* gaseous MgCl(OiPr), name: chloro(isopropoxo)magnesium: ωB97X-D3(BJ) Mg-Cl distance 2.177 Å, Mg-O distance 1.755 Å, Cl-Mg-O angle 179 degrees
* gaseous MgCl(OEt)⁺, doublet, cation of: chloro(ethoxo)magnesium: ωB97X-D3(BJ) Mg-Cl distance 2.124 Å, Mg-O distance 1.943 Å, Cl-Mg-O angle 175 degrees